Simulation summary

We ran r²SCAN on a sheet of AgBSe2 and found that its ionization potential (IP) is 5.75 eV.
We ran r²SCAN+rVV10 on the (010) anticotunnite Li2O surface (d_slab = 4.6 Å) and found that its ionization potential (IP) is 4.05 eV.
When the (001) surface of Na3LiWO5 (P-1) (14.1 Å film) is calculated with GGA-PBEsol, the ionization potential (IP) is 4.79 eV.
We ran LDA on a (110) film of CdO (about 11 Å thick, with Zn for the outermost Cd) and found that its ionization potential (IP) is 6.11 eV.
We ran GGA-PBEsol on the (11-20) surface of SrHOBr (P63mc) (10.4 Å film) and found that its ionization potential (IP) is 6.03 eV.
We ran HSEsol on the (010) KAuSe surface (Cmcm) (d_slab = 16.3 Å) and found that its ionization potential (IP) is 5.01 eV.
We ran HSE06 on the (010) BaCaO2 surface (Pnma) (d_slab = 9.2 Å) and found that its ionization potential (IP) is 2.87 eV.
We ran HISS on the (110) NH4At surface (P-43m) (d_slab = 9.2 Å) and found that its ionization potential (IP) is 5.64 eV.
When the (010) ScInZnSe3 surface (P21/m) (d_slab = 7.7 Å) is calculated with HSE06, the ionization potential (IP) is 5.21 eV.
When the (001) KHfO3 surface (C2/c) (d_slab = 8.3 Å) is calculated with rMS-RPBEl, the ionization potential (IP) is 5.10 eV.
We ran GGA-PBEsol on the (001) orthorhombic CsMnO4 surface (d_slab = 7.9 Å) and found that its ionization potential (IP) is 7.30 eV.
When a two-dimensional (2D) nanosheet of WSTe (Pmma) (3 monolayers) is calculated with r²SCAN+D3(BJ), the ionization potential (IP) is 4.91 eV.
We ran GGA-PBEsol on the (0001) MgNiO3 surface (R-3) (d_slab = 9.0 Å) and found that its ionization potential (IP) is 7.45 eV.
We ran r²SCAN on As substituting for S (next to 1 Mo and 2 W) in a sheet of WMoS2Te2 (1 in 12) (remark: doubtful) and found that its ionization potential (IP) is 4.44 eV.
When the (001) surface of KCN (Pmmn) (5.3 Å film) is calculated with HSE06, the ionization potential (IP) is 7.38 eV.
We ran r²SCAN on the (11-20) RbCdIrCl6 surface (P312) (d_slab = 6.5 Å) and found that its ionization potential (IP) is 6.51 eV.
We ran GGA-PBEsol on the (010) SrAuSbTe3 surface (P21/m) (d_slab = 4.4 Å) and found that its ionization potential (IP) is 4.59 eV.
When the (110) K5H3F2 surface (C2/m) (d_slab = 14.6 Å) is calculated with r²SCAN, the ionization potential (IP) is 3.60 eV.
When the (100) Cs2SnBrI3 surface (Immm) (d_slab = 8.6 Å) is calculated with AM05, the ionization potential (IP) is 4.34 eV.
We ran HSE06 on the (001) surface of NaCuZrTe3 (Pnma) (5.4 Å film) and found that its ionization potential (IP) is 5.18 eV.
When the (100) Ga2BN3 surface (Imm2) (d_slab = 8.8 Å) is calculated with LDA, the ionization potential (IP) is 5.66 eV.
We ran HSE06 on the (100) Al3As2Sb surface (Pmn21) (d_slab = 12.4 Å) and found that its ionization potential (IP) is 5.61 eV.
When the (010) CsMgTlTe2 surface (C2/m) (d_slab = 4.7 Å) is calculated with GGA-PBEsol, the ionization potential (IP) is 3.98 eV.
When a two-dimensional (2D) nanosheet of TaOI2 (C2/m) (2 monolayers) is calculated with rVV10, the ionization potential (IP) is 5.12 eV.
We ran r²SCAN+D3(BJ)-ATM on the (010) MgZn4Se4Te surface (Imm2) (d_slab = 6.1 Å) and found that its ionization potential (IP) is 5.50 eV.
When the (010) Li3Tl2Br5 surface (C2/m) (d_slab = 8.3 Å) is calculated with LDA, the ionization potential (IP) is 6.29 eV.
When a two-dimensional (2D) nanosheet of CoTeBr (C2/m) (layer number N = 1) is calculated with N12-SX, the ionization potential (IP) is 5.73 eV.
When the (010) surface of Cd2STe (Pmc21) (22.5 Å film) is calculated with r²SCAN+D3(BJ), the ionization potential (IP) is 5.42 eV.
We ran HSE12 on the (010) Sr2UCu2S5 surface (C2/m) (d_slab = 7.8 Å) and found that its ionization potential (IP) is 4.87 eV.
When a two-dimensional (2D) nanosheet of CdCl2 is calculated with WC, the ionization potential (IP) is 8.05 eV.
We ran r²SCAN on P substituting for Se in a sheet of HfPtS3Se (25% P) (remark: doubtful) and found that its ionization potential (IP) is 6.45 eV.
We ran GGA-PBEsol on the (10-10) surface of SrSiV2O8 (P-3) (13.8 Å film) and found that its ionization potential (IP) is 8.32 eV.